## tetragonal FrCs2NbO4 [I-42m, #121]
DFT (PBEsol) results
remark: doubtful
orientationally averaged effective hole mass (harmonic average): 3.644 m_0

## tetragonal Li2AgAsS4 [I-42m, #121]
GAM results
orientationally averaged effective hole mass (harmonic average): 1.419 m_0